Simulation summary

Within HSEsol+SOC, scheelite hafnium germanate is found to have a theoretical lowest direct bandgap of 6.253 eV. A15 niobium-tin (-2% uniaxial strain along [111]) was studied in r2SCAN, where its lowest optical phonon frequency at Γ (imaginary shown as negative) equals 88.03 cm-1.